First-principles data

* MgCu2GeTe2Se2 in Fmm2, #42: HSE06 hybrid DFT atomic volume 26 Å^3/atom
* Ag3SbO4 in P-43n, #218, uniaxial strain ∥ [110]: -2%: PET-OMat-S (machine-learned potential) (remark: without LO-TO splitting) top zone-centre optical mode 645 cm^-1
* alpha-Al4SiC4: r2SCAN meta-GGA (remark: without LO-TO splitting) top zone-centre optical mode 914 cm^-1
* Fr2NaTl3Cl6 in Amm2, #38: r2SCAN meta-GGA atomic volume 38 Å^3/atom
* MgTiZnGa in Pmmm, #47: r2SCAN+SOC atomic volume 16 Å^3/atom
* HfSn2S6 in R-3, at 0.5 GPa: PET-OMAD-S+D3(BJ) (machine-learned potential) wavenumber of the lowest-lying optical phonon at the Brillouin zone centre (negative if imaginary) 53.10 cm^-1
* YTiN2 in R-3m, #166, in the YHfN2 lattice: r2SCAN meta-GGA average nearest-neighbor distance ⟨dNN⟩ 2.300 Å, mean distance d_avg of the 6 nearest atoms from the Ti site 2.251 Å
* Ti2VSi3 in Amm2, #38, at 12 gigapascals: mBEEF electronic density of states near the Fermi level (within about 0.2 eV) 0.497 states/eV per atom
* Ta4Nb4NiPd3 in I4mm, #107, at 1.5 gigapascals: DFT (PBEsol) atomic volume 16 Å^3/atom
* Nb3Mo3AgAl in R3, #146: DFT (PBEsol) elastic stiffness c33 286.5 GPa, elastic stiffness c44 102.3 GPa, Poisson's ratio from the Hill-averaged bulk and shear moduli 0.330, vL (polycrystal) 5.875 km s⁻¹, transverse wave speed cT in a polycrystalline solid 2.962 km s⁻¹, Debye temperature ΘD from the average sound velocity 391.1 K
* MgCuInTeS2 in Cm: HISS formation energy referenced to the Cm phases of MgCuInTe3 and MgCuInS3 24.87 meV/atom
* WAg5 in R32: r2SCAN meta-GGA atomic volume 17 Å^3/atom